DFT results

We ran r2SCAN on Ru-site S at the [1-10] symmetric tilt Σ3 (112) grain boundary in CsCl-type RuAl (substitutional at the most compressed Ru site, one solute per 0.87 nm²) (remark: not checked against measurements; the host has moments that may be an artifact) and found that its segregation energy from a substitutional site in bulk RuAl (negative if bound) is 0.21 eV.

When S substituting for Ru at the metastable form of the coincidence interface of RuAl(110) with O-terminated α-quartz SiO2(0001) (1 solute per 1.26 nm², 10:6 surface unit cell match, twist angle 0°, SiO2 strain 1.1% and -1%) is calculated with RPBE (remark: not checked against measurements; an idealized interface, with no sites tried inside the SiO2; the partner has distorted; the clean interface may be only metastable; a lower, rearranged form isn't counted; the host has moments that may be an artifact; the interface was relaxed in a higher electronic state), the segregation energy from a substitutional site in bulk RuAl (negative if bound) (most stable site) is -3.99 eV.